DFT results

Crystal, Symmetry, System, Functional, Remark, Result
Zr₂Sn₂S₇Se, Pm, "nanosheet, layer number N = 1", HSE06+D3, -, electron affinity 5.99 eV
K₂PdS₂, Cmc2₁, "neutral missing sulfur atom (site 1 of 2), cell size N_atoms = 30", DD-RSH-CAM, -, calculated widest gap near the Fermi level 1.667 eV; calculated gap between filled and empty levels 1.667 eV
In₃NAsSb, Imm2, "cadmium dopant on an indium site (site 1 of 3), 1 of 15 replaced", optPBE-vdW, -, density of states within about 0.4 eV of the Fermi level 0.169 states/eV per atom
Hf2Ti3VN6, Pm, "neutral Hf-on-Ti antisite (site 2 of 3), 24-atom cell", PBEsol+DMFT, -, largest lasting moment of a d shell in the paramagnet 2.092 μB; largest instantaneous moment of a d shell 2.501 μB
AgCuTeO, P4/nmm, "(100)-oriented surface, 3.8-Å-thick slab", SG4, -, surface energy 0.31 J/m2
Cd₂Hg₃Se₃Te₂, Cm, "phosphorus dopant on a selenium site (site 3 of 3), 1 of 9 replaced", SevenNet-0 (machine-learned potential), -, substitution energy 0.88 eV
ordered Mg₀.₅Hg₀.₅S, Cm, "(010)-oriented surface, 4.1-Å-thick slab", SCAN+rVV10, -, electron affinity 3.87 eV
ScAuAg, -, "(100) film, about 9 Å thick, with Cu for the outermost Ag", HSE06, -, density of states within about 0.2 eV of the Fermi level 0.407 states/eV per atom
MgZn2CdO4, Pmmm, -, r2SCAN, -, mean electron effective mass 0.22 m_e
TaTi2Sn2Se10, P3m1, "As substituting for Se (site 9 of 10), 1 in 30", HSE06+D3(BJ), -, density of states within about 0.4 eV of the Fermi level 0.221 states/eV per atom
RbScF₂Cl₂, P4/mmm, -, r2SCAN, -, lattice constant a 4.046 Å; lattice constant c 8.515 Å
SrCu₂O₃, Cmmm, "nickel dopant on a copper site, 1 of 12 replaced", PBEsol, doubtful, substitution energy -0.16 eV